First-principles data

Hf4RhCu3 (Pmmm)
functional: r2SCAN meta-GGA
plasma frequency ωp: 3.49 eV
RMS Fermi velocity: 3.02 ×10⁵ m/s
ρλ: 13.4 ×10⁻¹⁶ Ω m²
min. plasma freq.: 2.27 eV
maximum Drude plasma frequency: 4.30 eV
product of bulk resistivity and mean free path (ρ0λ) along the optimal axis: 8.88 ×10⁻¹⁶ Ω m²

La2PdAgSb4 (P-4m2)
functional: r²SCAN+rVV10
plasma frequency ωp: 4.01 eV
RMS Fermi velocity: 5.37 ×10⁵ m/s
ρλ: 18.5 ×10⁻¹⁶ Ω m²
min. plasma freq.: 2.44 eV
maximum Drude plasma frequency: 4.60 eV
product of bulk resistivity and mean free path (ρ0λ) along the optimal axis: 14.7 ×10⁻¹⁶ Ω m²

CrRh3Se4 (P-43m)
functional: r2SCAN meta-GGA
plasma frequency ωp: 1.82 eV
RMS Fermi velocity: 2.61 ×10⁵ m/s
ρλ: 41.2 ×10⁻¹⁶ Ω m²

Li4Pu3ZrS8 (R-3m)
functional: r2SCAN meta-GGA
plasma frequency ωp: 0.97 eV
RMS Fermi velocity: 1.23 ×10⁵ m/s
ρλ: 83.5 ×10⁻¹⁶ Ω m²
min. plasma freq.: 0.62 eV
maximum Drude plasma frequency: 1.10 eV
product of bulk resistivity and mean free path (ρ0λ) along the optimal axis: 63.4 ×10⁻¹⁶ Ω m²

EuGaGe (P63/mmc)
functional: r2SCAN meta-GGA
plasma frequency ωp: 2.16 eV
RMS Fermi velocity: 2.82 ×10⁵ m/s
ρλ: 31.2 ×10⁻¹⁶ Ω m²
min. plasma freq.: 1.91 eV
maximum Drude plasma frequency: 2.60 eV
product of bulk resistivity and mean free path (ρ0λ) along the optimal axis: 23.2 ×10⁻¹⁶ Ω m²

Sc3Co8Sn (P3m1)
functional: r2SCAN meta-GGA
plasma frequency ωp: 2.36 eV
RMS Fermi velocity: 2.05 ×10⁵ m/s
ρλ: 20.7 ×10⁻¹⁶ Ω m²
min. plasma freq.: 2.35 eV
maximum Drude plasma frequency: 2.40 eV
product of bulk resistivity and mean free path (ρ0λ) along the optimal axis: 20.4 ×10⁻¹⁶ Ω m²

Y3CSb (Cmcm)
functional: r2SCAN meta-GGA
plasma frequency ωp: 1.62 eV
RMS Fermi velocity: 1.89 ×10⁵ m/s
ρλ: 38.8 ×10⁻¹⁶ Ω m²
min. plasma freq.: 1.10 eV
maximum Drude plasma frequency: 2.18 eV
product of bulk resistivity and mean free path (ρ0λ) along the optimal axis: 22.6 ×10⁻¹⁶ Ω m²

Y6Mg23Sb (Fm-3m)
functional: r2SCAN meta-GGA
plasma frequency ωp: 2.49 eV
RMS Fermi velocity: 3.00 ×10⁵ m/s
ρλ: 27.4 ×10⁻¹⁶ Ω m²

Y12Ni6In (Im-3)
functional: r2SCAN meta-GGA
plasma frequency ωp: 1.51 eV
RMS Fermi velocity: 1.56 ×10⁵ m/s
ρλ: 37.0 ×10⁻¹⁶ Ω m²
current spin polarisation P: -12 %

CaSnAs (P4/nmm)
functional: r²SCAN+rVV10
plasma frequency ωp: 4.34 eV
RMS Fermi velocity: 8.86 ×10⁵ m/s
ρλ: 25.5 ×10⁻¹⁶ Ω m²
min. plasma freq.: 2.02 eV
maximum Drude plasma frequency: 5.12 eV
product of bulk resistivity and mean free path (ρ0λ) along the optimal axis: 19.4 ×10⁻¹⁶ Ω m²

La2NF (R-3m)
functional: r2SCAN meta-GGA
plasma frequency ωp: 4.18 eV
RMS Fermi velocity: 6.29 ×10⁵ m/s
ρλ: 18.6 ×10⁻¹⁶ Ω m²
min. plasma freq.: 2.67 eV
maximum Drude plasma frequency: 4.75 eV
product of bulk resistivity and mean free path (ρ0λ) along the optimal axis: 14.7 ×10⁻¹⁶ Ω m²

PtTe5 (P2/m)
functional: r²SCAN+rVV10
plasma frequency ωp: 2.83 eV
RMS Fermi velocity: 5.67 ×10⁵ m/s
ρλ: 37.9 ×10⁻¹⁶ Ω m²
min. plasma freq.: 1.47 eV
maximum Drude plasma frequency: 3.34 eV
product of bulk resistivity and mean free path (ρ0λ) along the optimal axis: 28.6 ×10⁻¹⁶ Ω m²

VNiAs2 (Pnma)
functional: r2SCAN meta-GGA
plasma frequency ωp: 2.64 eV
RMS Fermi velocity: 3.01 ×10⁵ m/s
ρλ: 23.0 ×10⁻¹⁶ Ω m²
min. plasma freq.: 2.18 eV
maximum Drude plasma frequency: 3.06 eV
product of bulk resistivity and mean free path (ρ0λ) along the optimal axis: 18.0 ×10⁻¹⁶ Ω m²

Ni3Pt (I4/mmm)
functional: r2SCAN meta-GGA
plasma frequency ωp: 6.18 eV
RMS Fermi velocity: 3.85 ×10⁵ m/s
ρλ: 6.47 ×10⁻¹⁶ Ω m²
min. plasma freq.: 6.04 eV
maximum Drude plasma frequency: 6.24 eV
product of bulk resistivity and mean free path (ρ0λ) along the optimal axis: 6.25 ×10⁻¹⁶ Ω m²

Ta4CoRh (P4/mcc)
functional: r2SCAN meta-GGA
plasma frequency ωp: 3.01 eV
RMS Fermi velocity: 2.96 ×10⁵ m/s
ρλ: 16.9 ×10⁻¹⁶ Ω m²
min. plasma freq.: 2.80 eV
maximum Drude plasma frequency: 3.38 eV
product of bulk resistivity and mean free path (ρ0λ) along the optimal axis: 13.5 ×10⁻¹⁶ Ω m²

LaSnSb3 (Pbcm)
functional: r²SCAN+rVV10
plasma frequency ωp: 3.77 eV
RMS Fermi velocity: 6.37 ×10⁵ m/s
ρλ: 25.1 ×10⁻¹⁶ Ω m²
min. plasma freq.: 1.29 eV
maximum Drude plasma frequency: 4.80 eV
product of bulk resistivity and mean free path (ρ0λ) along the optimal axis: 16.1 ×10⁻¹⁶ Ω m²

Li2AgGe (R-3m)
functional: r2SCAN meta-GGA
plasma frequency ωp: 4.48 eV
RMS Fermi velocity: 9.15 ×10⁵ m/s
ρλ: 22.9 ×10⁻¹⁶ Ω m²
min. plasma freq.: 2.39 eV
maximum Drude plasma frequency: 5.22 eV
product of bulk resistivity and mean free path (ρ0λ) along the optimal axis: 17.1 ×10⁻¹⁶ Ω m²

Zr10AlSnSb4 (I422)
functional: r2SCAN meta-GGA
plasma frequency ωp: 2.50 eV
RMS Fermi velocity: 3.06 ×10⁵ m/s
ρλ: 27.5 ×10⁻¹⁶ Ω m²
min. plasma freq.: 1.60 eV
maximum Drude plasma frequency: 3.69 eV
product of bulk resistivity and mean free path (ρ0λ) along the optimal axis: 14.3 ×10⁻¹⁶ Ω m²

Sc2Pd3Si5 (Ibam)
functional: r2SCAN meta-GGA
plasma frequency ωp: 3.22 eV
RMS Fermi velocity: 4.75 ×10⁵ m/s
ρλ: 24.2 ×10⁻¹⁶ Ω m²
min. plasma freq.: 2.45 eV
maximum Drude plasma frequency: 3.66 eV
product of bulk resistivity and mean free path (ρ0λ) along the optimal axis: 18.4 ×10⁻¹⁶ Ω m²

NiSe4 (P21/c)
functional: r²SCAN+rVV10
plasma frequency ωp: 2.57 eV
RMS Fermi velocity: 3.30 ×10⁵ m/s
ρλ: 26.7 ×10⁻¹⁶ Ω m²
min. plasma freq.: 1.63 eV
maximum Drude plasma frequency: 3.08 eV
product of bulk resistivity and mean free path (ρ0λ) along the optimal axis: 18.6 ×10⁻¹⁶ Ω m²

Ba5Se4Br (Immm)
functional: r²SCAN+rVV10
plasma frequency ωp: 2.58 eV
RMS Fermi velocity: 5.98 ×10⁵ m/s
ρλ: 44.9 ×10⁻¹⁶ Ω m²
min. plasma freq.: 2.45 eV
maximum Drude plasma frequency: 2.66 eV
product of bulk resistivity and mean free path (ρ0λ) along the optimal axis: 41.2 ×10⁻¹⁶ Ω m²

Ag3F (P21/m)
functional: r2SCAN meta-GGA
plasma frequency ωp: 4.85 eV
RMS Fermi velocity: 9.03 ×10⁵ m/s
ρλ: 20.2 ×10⁻¹⁶ Ω m²
min. plasma freq.: 3.17 eV
maximum Drude plasma frequency: 7.01 eV
product of bulk resistivity and mean free path (ρ0λ) along the optimal axis: 10.3 ×10⁻¹⁶ Ω m²

Mg2Pd4SnSb (R-3m)
functional: r2SCAN meta-GGA
plasma frequency ωp: 6.30 eV
RMS Fermi velocity: 8.70 ×10⁵ m/s
ρλ: 11.1 ×10⁻¹⁶ Ω m²
min. plasma freq.: 6.15 eV
maximum Drude plasma frequency: 6.38 eV
product of bulk resistivity and mean free path (ρ0λ) along the optimal axis: 10.8 ×10⁻¹⁶ Ω m²

NbSn (Cmcm)
functional: r2SCAN meta-GGA
plasma frequency ωp: 2.75 eV
RMS Fermi velocity: 3.57 ×10⁵ m/s
ρλ: 24.5 ×10⁻¹⁶ Ω m²
min. plasma freq.: 1.57 eV
maximum Drude plasma frequency: 3.58 eV
product of bulk resistivity and mean free path (ρ0λ) along the optimal axis: 14.0 ×10⁻¹⁶ Ω m²